Within HSE06 hybrid DFT, a complex of an interstitial H atom and a C antisite on the Si site in zinc blende silicon carbide is found to have a transition level above valence band (+1/0) of 1.48 eV and a transition level below conduction band (+1/0) of 0.75 eV.

Within r2SCAN with HSE06 band edges, a Nb substitutional on Hf in CaHfTi2O7 (space group P-1) (site 2i at 0.5 0.76 0.97) is found to have a transition level above valence band (+1/0) of 3.92 eV and a transition level below conduction band (+1/0) of 0.71 eV.

A vanadium substitutional on Mg in MgCd2S3 (space group Imm2) was studied in HSE06 hybrid DFT, where its transition level above valence band (+1/0) equals 1.94 eV and its transition level below conduction band (+1/0) equals 0.84 eV.

An interstitial H atom in V2O5 (vanadium pentoxide) (space group C2/m) was studied in r2SCAN+rVV10 with HSE06 band edges, where its transition level above valence band (+1/0) equals 2.35 eV and its transition level below conduction band (+1/0) equals 0.79 eV.

Within DD-RSH-CAM, an Ag antisite on the Ti site in Ag2Ti4O9 (space group C2/m) (site 4i at 0.3 0 0.61) is found to have a transition level above valence band (-2/-3) of 1.35 eV and a transition level below conduction band (-2/-3) of 2.90 eV.

A Sr substitutional on Ag in AgCd2AlO4 (space group I-42m) was studied in HSE06 hybrid DFT, where its transition level above valence band (+1/0) equals 1.34 eV and its transition level below conduction band (+1/0) equals 0.02 eV.

Si on Sb's site next to a vacancy of Sb in zinc-blende GaSb (space group F-43m) was studied in HSE06 hybrid DFT (remark: Si_Sb–v_Sb can rearrange into a lower defect), where its transition level above valence band (+2/0) equals 0.09 eV and its transition level below conduction band (+2/0) equals 0.67 eV.

Within r2SCAN meta-GGA, a complex of a W substitutional on Hf and a Ca substitutional on Hf in monoclinic hafnium oxide (space group P2_1/c) is found to have a transition level above valence band (0/-1) of 2.73 eV, a transition level above valence band (-1/-2) of 3.29 eV and a transition level above valence band (-2/-3) of 4.67 eV.

Within HSE06 hybrid DFT, a Ta vacancy defect in NaTa3O8 (space group Ibam) (site 8j at 0.24 0.26 0) (remark: further charges may be stable) is found to have a transition level above valence band (-1/-5) of 2.44 eV and a transition level below conduction band (-1/-5) of 1.79 eV.

Within HSE06 hybrid DFT, the Ba self-interstitial in ordered Ba0.25Sr0.75O (space group Cmmm) (remark: further charges may be stable) is found to have a transition level above valence band (+2/+1) of 3.61 eV and a transition level below conduction band (+2/+1) of 0.55 eV.

B on Si's site in Ir3Si5 (space group P21/c) (site 4e at 0.26 0.51 0.71) was studied in r2SCAN with HSE06 band edges, where its transition level above valence band (0/-1) equals 0.01 eV and its transition level below conduction band (0/-1) equals 1.49 eV.

Within HSE06 hybrid DFT, a Cu vacancy defect in roquesite (copper indium sulfide) is found to have a transition level above valence band (0/-1) of 0.07 eV and a transition level below conduction band (0/-1) of 1.13 eV.

A N antisite on the O site in Ag3NSeO3 (space group R3c) was studied in HSE06 hybrid DFT, where its transition level above valence band (0/-1) equals 0.90 eV and its transition level below conduction band (0/-1) equals 0.95 eV.

Within DD-RSH-CAM, Se vacancy in La2Ag2O2TeSe (space group P4mm) is found to have a transition level above valence band (-1/-2) of 2.32 eV and a transition level below conduction band (-1/-2) of 0.05 eV.

A Se substitutional on P in AlSiP3 (space group Pnma) (site 4c at 0.11 0.25 0.09) was studied in r2SCAN with HSE06 band edges, where its transition level above valence band (+1/0) equals 0.86 eV and its transition level below conduction band (+1/0) equals 0.01 eV.

Within DD-RSH-CAM, the O self-interstitial in Cs3LiTi7O16 (space group P1) is found to have a transition level above valence band (+2/+1) of 1.60 eV, a transition level below conduction band (+2/+1) of 4.67 eV, a transition level above valence band (+1/0) of 2.71 eV, a transition level below conduction band (+1/0) of 3.56 eV, a transition level above valence band (0/-2) of 3.63 eV and a transition level below conduction band (0/-2) of 2.64 eV.

La on Hg's site in Cu2HgSnTe4 (space group I-42m) was studied in r2SCAN+rVV10 with HSE06 band edges, where its transition level above valence band (+1/0) equals 0.38 eV and its transition level below conduction band (+1/0) equals 0.01 eV.

Within HSE06 hybrid DFT, a Cl substitutional on S in α-terbium(III) sulfide (site 4c at 0.27 0.25 0.2) (remark: 4f levels left out) is found to have a transition level above valence band (+1/0) of 1.30 eV and a transition level below conduction band (+1/0) of 0.02 eV.

A Zr substitutional on Nd in Na5Nd4Si4O16F (space group I-4) was studied in HSE06 hybrid DFT (remark: 4f levels left out), where its transition level above valence band (+1/0) equals 5.22 eV and its transition level below conduction band (+1/0) equals 1.10 eV.

A complex of a Sn substitutional on Si and a Ga substitutional on Si in low quartz (silica) was studied in PBE0 (remark: the host may rearrange around Ga_Si–Sn_Si(+1)), where its transition level above valence band (+1/0) equals 0.56 eV.

Within r2SCAN with HSE06 band edges, a Cr substitutional on Sb in K2AgSb3O9 (space group Pn-3) is found to have a transition level above valence band (+1/0) of 0.85 eV, a transition level below conduction band (+1/0) of 2.07 eV, a transition level above valence band (0/-1) of 1.61 eV, a transition level below conduction band (0/-1) of 1.30 eV, a transition level above valence band (-1/-2) of 2.64 eV and a transition level below conduction band (-1/-2) of 0.28 eV.

Within HSE06 hybrid DFT, a complex of a Fe substitutional on Ga and an As substitutional on N in hexagonal gallium nitride is found to have a transition level above valence band (+2/+1) of 0.02 eV, a transition level below conduction band (+2/+1) of 3.18 eV, a transition level above valence band (+1/0) of 1.16 eV, a transition level below conduction band (+1/0) of 2.03 eV, a transition level above valence band (0/-1) of 2.65 eV and a transition level below conduction band (0/-1) of 0.55 eV.

Within PBE0, a complex of a Ti substitutional on Zr and a Si substitutional on Zr in m-zirconia is found to have a transition level above valence band (+1/0) of 1.20 eV and a transition level above valence band (0/-1) of 4.00 eV.

Within HSE06 hybrid DFT, P vacancy in In2O(PO4) (space group P-1) is found to have a transition level above valence band (+2/+1) of 0.26 eV, a transition level below conduction band (+2/+1) of 3.08 eV, a transition level above valence band (+1/0) of 1.27 eV and a transition level below conduction band (+1/0) of 2.08 eV.

Within HSE06 hybrid DFT, an O vacancy defect in Ca2TiSnSi2O10 (space group P-1) (site 2i at 0.27 0.39 0.6) (remark: further charges may be stable) is found to have a transition level above valence band (+2/0) of 3.69 eV and a transition level below conduction band (+2/0) of 1.36 eV.

Within r2SCAN with HSE06 band edges, O vacancy in HfAs2O7 (space group P21/c) (site 4e at 0.46 0.07 0.36) (remark: further charges may be stable) is found to have a transition level above valence band (+2/0) of 2.08 eV and a transition level below conduction band (+2/0) of 4.16 eV.

A Sr vacancy defect in Sr4Bi2O9 (space group P2_1/c) (site 4e at 0.16 0.0 0.67) was studied in r2SCAN with HSE06 band edges, where its transition level above valence band (+4/+3) equals 0.39 eV, its transition level below conduction band (+4/+3) equals 1.97 eV, its transition level above valence band (+3/+2) equals 1.03 eV, its transition level below conduction band (+3/+2) equals 1.33 eV, its transition level above valence band (+2/+1) equals 1.21 eV and its transition level below conduction band (+2/+1) equals 1.15 eV.

Within HSE06 hybrid DFT, an O vacancy defect in SrGa2O4 (strontium gallate) (space group P2_1) (site 2a at 0.43 0.17 0.26) (remark: further charges may be stable) is found to have a transition level above valence band (+2/0) of 2.42 eV and a transition level below conduction band (+2/0) of 2.39 eV.

Within r2SCAN+rVV10 with HSE06 band edges, an Ag vacancy defect in CaAg2SiSe4 (space group I222) (remark: Its formation energy is below zero at every Fermi level, so either the crystal takes up this defect in bulk, or a competing phase that would limit it isn't listed) is found to have a transition level above valence band (0/-1) of 0.02 eV and a transition level below conduction band (0/-1) of 0.78 eV.

Within HSE06 hybrid DFT, Cl on S's site in PtP2S6 (space group C2) (site 4c at 0.24 -0.0 0.76) is found to have a transition level above valence band (+1/0) of 0.61 eV, a transition level below conduction band (+1/0) of 1.30 eV, a transition level above valence band (0/-1) of 1.75 eV and a transition level below conduction band (0/-1) of 0.16 eV.

Within HSE06 hybrid DFT, a Li substitutional on Ca in Ca5MgTe6 (space group C2/m) (site 2a at 0 0 0) (remark: further charges may be stable) is found to have a transition level above valence band (0/-1) of 0.04 eV and a transition level below conduction band (0/-1) of 2.34 eV.

A complex of a Ge substitutional on Al and a F substitutional on O in corundum (alumina) was studied in r2SCAN meta-GGA (remark: some electrons of F_O–Ge_Al(-3) may be the host's own; some electrons of F_O–Ge_Al(-4) may be the host's own), where its transition level above valence band (-3/-4) equals 6.70 eV.